First-principles data

According to HSE06 on r2SCAN geometries, a Zn atom (neighbours O at 1.92, 1.99, 2.05 and 2.06 Å; nearest metal Ga at 2.76 Å; 2.27 Å from the defect) at interstitial H (charge +1; as a hydroxyl; nearest metals Zn at 2.3 Å, Zn at 2.3 Å, Zn at 2.5 Å, In at 2.6 Å and Ga at 2.9 Å) in amorphous InGaZnO4 (remark: such values missed their lab check; a learned potential made the glass) has a ⁶⁷Zn NMR quadrupolar coupling parameter C_Q of 22.3 MHz and an EFG asymmetry parameter η of 0.57.

At the r2SCAN with semicore states level, a Ga atom (bonded to 6 O at 1.88 to 2.27 Å) in Ga2O3 with an amorphous structure (defect-free, quenched sample 1) (remark: such values missed their lab check; a learned potential made the glass) shows a ⁷¹Ga quadrupolar coupling constant C_Q of 25.3 MHz.

According to GGA-PBEsol, (Zn, Si) co-doped layered hexagonal AlN with 8.33% Zn and 8.33% Si on the cation sites, layers held flat (clamped to the wurtzite phase's (0001) plane at +2% biaxial strain, one quasi-random Al40Zn4Si4N48 cell) (remark: not checked against measurements) has a cell length a of 3.171 angstrom and a c-axis length of 4.355 angstrom.

According to DD-PBE0 on HSE06 geometries, the As-F pair (As_{Si}–F_{i}) in alpha-quartz SiO2 (charge -1, spin 1/2, about C1 symmetry, nucleus: Si with 4 O at 1.59 to 1.63 Å, 3.04 Å from the atom with the most spin) (remark: this charge is never the stable one) has an integrated spin magnetization in the atom's Voronoi volume of 0.000 electrons.

At the rev-vdW-DF2 level, AlH2Cl/θ-CuAl2(001) (Al-terminated) shows a ΔZPVE on adsorption of 0.06 eV, an adsorbate net charge from Bader charge analysis of -0.55 e, an adsorbate-induced work function change, one adsorbate per 1.46 nm² of 0.40 eV and a highest-frequency harmonic mode of the adsorbate of 1328 1/cm.

According to r2SCAN-D4//ωB97X-D3(BJ), the gas-phase dissociative ionization e⁻ + CHF=CH → CHFC⁺ + H + 2 e⁻ (parent molecule: 2-fluorovinyl radical) (remark: not checked against measurements) has a 0 K thermochemical threshold energy of 15.14 eV.

At the transition-state theory on rev-vdW-DF2//r2SCAN+rVV10 level, (ethylcyclopentadienyl)(pyrrolyl)ruthenium adsorbed on a full inhibitor layer of bis(dimethylamino)dimethylsilane (bound by SiMe2(NMe2)2 → SiC6H17N2* + ½ H2; 1.9 per nm²), less one molecule per cell, on Ru (0001), bare (1.57 nm² cell, gas at 10 Pa) (remark: not checked against measurements; with estimated vibrations) shows a base-10 logarithm of the equilibrium fractional coverage of the intact adsorbate at 250 °C, without reactions of -1.1.

At the r2SCAN+rVV10 level, an M-phase (P21/c) Hf0.5Zr0.5O2 (100) film with 6 layers of metal ions and vacuum on both sides (Hf and Zr in alternate planes, 1×2 cell, bare) (remark: not checked against measurements; the k-mesh can miss a band edge) shows an electron affinity (EA) based on the bulk conduction band edge, averaged over the top and bottom surfaces of 3.56 eV.

According to r2SCAN ΔSCF on r2SCAN+rVV10 geometries, a surface Rh atom (bonded to 9 Rh, and to Cl of the adsorbate; level with the adsorbate-free surface's top heavy atom; one of 3 alike) beside the adsorbed product of the step MoO2Cl2 → MoO2Cl* + Cl* on bare (111)-oriented rhodium surface (coverage 1.01 per nm²) (remark: its lab check passed, but had no case like this; the product may have lower forms) has a Rh 3d5/2 binding energy (referenced to the Fermi level, calibrated to one measured line) of 306.88 eV, a Rh 3d5/2 CLS relative to the substrate component of -0.34 eV, an initial-state contribution to the Rh 3d5/2 core-level shift relative to the substrate peak of -0.40 eV and a Rh 3d5/2 XPS shift due to final-state effects, measured from the substrate's own peak of 0.06 eV.

At the r2SCAN+rVV10 level, pseudomorphic cobalt on a bare MgO (100) surface shows an in-plane misfit strain with respect to bcc (100) of the same atomic volume (positive in tension) of 7.4 %.

At the LDA level, (Ca, Si) co-doped layered hexagonal AlN with 8.33% Ca and 8.33% Si on the cation sites, layers held flat (clamped to the wurtzite phase's (0001) plane at +1% biaxial strain, one quasi-random Al40Ca4Si4N48 cell) (remark: not checked against measurements) shows a cell length a of 3.155 angstrom and a c-axis length of 4.357 angstrom.

At the RPBE level, RuAl (Pm-3m) (in tension along [100], other stresses relaxed) shows a Cauchy stress at 15% tensile strain of 21.3 GPa, a Cauchy stress at 16.2% tensile strain of 21.2 GPa and a Cauchy stress at 17.5% tensile strain of 20.2 GPa.

At the r²SCAN level, the Y-H pair (Y_{Zr}–H_{i}) in monoclinic ZrO2 (charge 0, C1 symmetry, atom: the defect's H, with 1 O, 1 Zr and 1 Y as neighbours) shows an Einstein frequency along the stiffest axis (all other atoms fixed) of 3447 1/cm, a second-highest vibrational wavenumber from the single-atom partial Hessian (all other atoms frozen) of 844 1/cm and an Einstein wavenumber along the softest principal axis (all other atoms fixed) of 715 1/cm.

At the PBE0-D3(BJ) level, the gas-phase reaction Ru(dmamp)2 → Ru(dmamp) + dmamp (dmamp: 1-dimethylamino-2-methyl-2-propoxo) (remark: not checked against measurements; a ground state's spin is unsure) shows an enthalpy of bond dissociation at 298 K of 489.1 kJ/mol and a reaction entropy ΔS_r (298 K, 1 bar) of 233 J/(mol K).

At the RPBE ΔSCF on r2SCAN+rVV10 geometries level, an O atom (bonded to C, and to Si of the surface; accepting an H bond from O) of intact adsorbed hexafluoroacetylacetone (enol) on bare Pnma-NiSi(010) (shortest cell edge along b) (coverage 0.89 per nm²) (remark: its lab check passed, but had no case like this; the thin slab distorts; the surface is metastable, as it has a lower form) shows an O 1s binding energy (referenced to the Fermi level, calibrated to one measured line) of 532.27 eV.

According to transition-state theory on r2SCAN+rVV10, the etch step (*N)SiF3 + H2O(g) + H2O(g) → *NH + H2O(g) + SiF3(OH)(g) (H2O breaking the last Si-N back bond, with a second H2O as the proton's relay; once the site has reacted with 2 HF; the site also has a dative bond) on Si3N4(0001) (β phase) covered by NH2 at 6.0 per nm² and NH at 6.0 per nm² (1.50 nm² cell) (remark: this method missed its lab check on barriers; a higher saddle may lie on the way; other bonds change too; the reference surface relaxed to a lower form) has a log10 of the rate constant (s⁻¹) from the adsorbed state at 25 °C of -3.7, a log10 of the rate constant (s⁻¹) from the adsorbed state at 250 °C of 2.1 and a log10 of the rate constant (s⁻¹) from the adsorbed state at 600 °C of 5.2.

At the PBE0-D3(BJ)//ωB97X-D3(BJ) level, the gas-phase electron-impact dissociative ionization e + SeO2Cl2 → SeOCl2⁺ + O + 2e (remark: not checked against measurements) shows a 0 K thermochemical threshold energy of 12.87 eV.

According to RPBE, a single Cu adatom on a pseudomorphic Cu monolayer on W(110) (remark: not checked against measurements; the added element's arrangement is assumed) has an E_d (hopping, easiest direction) of 0.258 eV and a surface exchange barrier of 0.294 eV.

At the DD-RSH-CAM level, a Li substitutional on Ti in rutile (TiO2) (remark: this charge state isn't settled) shows a shortest Li–O bond length, q = +1 of 1.84 angstrom, a magnitude of the Li displacement from its lattice site for defect charge +1 of 0.36 angstrom, a shortest Li–O bond length, q = 0 of 1.83 angstrom, a magnitude of the Li displacement from its lattice site for defect charge 0 of 0.43 angstrom, a shortest Li–O bond length, q = -3 of 2.09 angstrom and a magnitude of the Li displacement from its lattice site for defect charge -3 of 0.01 angstrom.

According to rev-vdW-DF2, Ta on Zr's site in free-standing monolayer 1T-ZrS2 (remark: not checked against measurements) has a formation energy when neutral (from bcc Ta and hcp Zr) of 2.01 eV.

According to CCSD(T)//ωB97X-D3(BJ), the reaction TaF2(NH2)(g) + e⁻ → TaF(NH2)⁻(g) + F(g) (remark: not checked against measurements; a ground state's spin is unsure) has a 0 K thermochemical threshold energy of 5.76 eV.

According to CCSD(T)//ωB97X-D3(BJ), the protolytic elimination of HCl from InCl3 + HCOOH to form In(HCOO)Cl2 in the gas phase has a Δ_rH(298 K) of -12.1 kJ/mol.

According to r2SCAN ΔSCF on HSE06 geometries, an O atom (bonded to 2 Hf at 1.92 to 1.96 Å with an angle of 112°; 1.6 Å into the amorphous HfO2 from the SiO2/HfO2 interface nearest the channel's lower face) in a stack of HfO2/SiO2 (IL)/Si(110) (remark: atoms' shifts narrowly missed their lab check; one small model of the interface; includes this model's interface dipole) has an O 1s photoelectron peak shift in binding energy, zeroed at the mean line within the amorphous SiO2 film on the channel's upper side of -2.16 eV.

According to harmonic transition-state theory on rev-vdW-DF2, the reaction MoOCl4* + Si* → MoOCl3* + SiCl* on Si-terminated hexagonal MoSi2(10-11) (remark: this method missed its lab check on barriers) has a log10 k_fwd (s⁻¹ per site, unit coverages) at 200 °C of 6.0, a log10 k_fwd (s⁻¹ per site, unit coverages) at 300 °C of 7.3, a log10 k_fwd (s⁻¹ per site, unit coverages) at 400 °C of 8.2 and a lg(k_rev/s⁻¹) at 300 °C, site-normalised, unit coverages of 0.8.

According to HSE06 on r2SCAN geometries, an O atom (bonded to 3 In and 1 Zn; 2.79 Å from the defect) at an O vacancy holding two H (charge 0; as two H on metals; the missing O was bonded to 3 In; nearest metals In at 2.0 Å, In at 2.1 Å, In at 2.3 Å, In at 2.8 Å and In at 3.3 Å) in amorphous indium-zinc oxide (5:1 In:Zn) (remark: such values missed their lab check; a learned potential made the glass; the sign means little, as η is near 1) has a nuclear quadrupole coupling constant C_Q of ¹⁷O of -1.95 MHz.

According to HSE06 ΔSCF on r2SCAN geometries, an O atom (neighbours Ga at 1.88 Å (which has 4 O), Zn at 1.96 Å (4 O), Zn at 2.09 Å (4 O), Zn at 2.18 Å (4 O); 2.66 Å from the defect) at an O vacancy (charge +2; the missing O was bonded to 1 Ga and 2 Zn; nearest metals Zn at 2.3 Å, Zn at 2.6 Å, Zn at 2.7 Å, Zn at 2.7 Å and Ga at 3.1 Å) in amorphous gallium-zinc oxide (1:5 Ga:Zn) (remark: not checked against measurements; a learned potential made the glass; includes a lasting rearrangement of the glass; without the cell's charged background, about 0.2 eV higher per unit of positive charge) has an O 1s core-level shift (CLS) from the mean O binding energy in the pristine film of 0.31 eV.

According to LAK on r2SCAN geometries, an O atom (bonded to 1 In, 1 Ga and 2 Zn; 3.49 Å from the defect) at interstitial H (charge -1; as H on metal; nearest metals Zn at 1.7 Å, In at 2.3 Å, In at 2.4 Å, In at 2.5 Å and In at 3.0 Å) in amorphous In-Ga-Zn-O (In:Ga:Zn = 4:1:1) (remark: such values missed their lab check; a learned potential made the glass; usually not the lowest form at this charge; includes a lasting rearrangement of the glass) has a nuclear quadrupole coupling constant C_Q of ¹⁷O of 1.50 MHz.

According to r2SCAN+rVV10 on rescaled rev-vdW-DF2 geometries, outward diffusion of H at the Pd(111) surface (1.7 H atoms/nm², from its most stable site up to 2.15 Å deep to that on the surface) has an overall activation energy (no ZPE) of 0.00 eV.

According to LAK on r2SCAN geometries, an O atom (bonded to 4 Zn at 1.91 to 2.01 Å) in amorphous indium-zinc oxide (1:2 In:Zn) (defect-free, quenched sample 2) (remark: such values missed their lab check; a learned potential made the glass) has a nuclear quadrupole coupling constant C_Q of ¹⁷O of 1.79 MHz.

According to B2GP-PLYP-D3(BJ)//ωB97X-D3(BJ), the gas-phase dissociative electron attachment e⁻ + GeCpMe3 → GeMe3 + Cp⁻ (remark: not checked against measurements) has a 0 K thermochemical threshold energy of 1.04 eV.

According to r²SCAN, vacant O site near the boundary between non-crystalline Al2O3 and non-crystalline InGaZnO4 (1.6 Å into the amorphous InGaZnO4 from interface 2, total charge +1, reaction: H in the O vacancy → the vacancy + H on a nearby anion) (remark: one path at one site in one model; the products have a lower arrangement; only H's modes are counted; not checked against measurements) has a zero-point vibrational energy (ZPVE) correction to the forward barrier height, with H of -0.054 eV, a ΔZPE of the forward barrier for D of -0.038 eV, a zero-point contribution to the barrier of the back reaction with hydrogen of -0.179 eV, a zero-point energy correction to the reverse barrier for deuterium of -0.127 eV, a ΔE_ZPE (reaction, H) of 0.125 eV and a ΔZPE of reaction for D of 0.088 eV.

According to RPBE, the fcc Cu(111) / 4 atomic planes of Mo2N (fcc metal with ordered N in half of its octahedral holes)(001) / fcc Cu(111) junction (listed from the bottom up, matched at 10:3:10 surface cells, strained by up to 2%, each crystal's close-packed rows turned from the last one's by 14° then 14°, the two leads twinned) (remark: the same calculation in r2SCAN missed its lab check; an idealized interface) has a work of adhesion between the Mo2N and the upper Cu of 1.74 J/m².